Simulation summary

Q: What does RPBE give for an ordered alloy formed by replacing 1 out of every 16 Cu atoms with La in Cu (copper) [Fm-3m, #225] (neutral Cu15La cell of symmetry Im-3m, in tension along [110], other stresses relaxed) (remark: not checked against measurements; so low a stress is rough, and there may be a later peak; earlier instabilities weren't tested)?
A: The change in the ideal tensile strength from the pure host's is -68.3 %.